Simulation summary

[r2SCAN with the gap of HSE06, with independent particles] monoclinic Nb3Ca2LiO10 in No. 14: highest principal long-wave refractive index = 2.07, energy of the single oscillator that stands for its dispersion = 8.7 eV